First-principles data

According to DFT (r2SCAN), Li4Se3S [#156] has an E_form of -1.0 eV atom⁻¹.

According to PET-OMAD-S (machine-learned potential), CuPS [#62] has an E_form of -0.3 eV atom⁻¹.